1. Zr$_{67}$W$_{33}$ metallic glass: r2SCAN (remark: a learned potential made the glass) density 9.708 g/cm³, mean coordination 12.5, mean bond length 3.102 Å, formation energy 0.201 eV/atom
2. amorphous Ge24Se76: a learned potential density 3.910 g/cm³, number density 30.41 atoms/nm³, mean coordination 2.485